DFT results

ordered AlP0.125As0.625Sb0.25 (#6), neutral Sb on the As site (site 4 of 5), 48-atom cell, from the pure elements by DFT (r2SCAN) => formation energy 0.85 eV
NiCo3Fe4 (#47) by SCAN+rVV10 => density of states within about 0.4 eV of the Fermi level 0.713 states/eV per atom, spin polarisation near the Fermi level -62.18 %, largest spin moment on one atom 3.035 μB
Ir2TbB2 (#70) by hybrid DFT (HSE06) => density of states within about 0.2 eV of the Fermi level 0.341 states/eV per atom, spin polarisation near the Fermi level 18.74 %, largest spin moment on one atom 6.087 μB
Pt4Co, film with its surfaces parallel to the (10-11) planes, about 7 Å thick ({733} on the underlying cubic axes), with Ni for the outermost Pt by hybrid DFT (HSE06) => magnetic moment 0.86 μB per atom